First-principles data

- unpassivated Ru(0001) surface, reaction Ta(NMe2)5 → Ta(NMe2)4* + NMe2* (dissociative adsorption), in-plane supercell area 1.01 nm²: rev-vdW-DF2//r2SCAN+rVV10 (remark: not checked against measurements; other bonds change too) energy of reaction, from isolated reactants to product -1.84 eV
- CHCO* → CHC* + O* on Mo(110): rev-vdW-DF2 (remark: not checked against measurements) energy of reaction with all species adsorbed separately -1.95 eV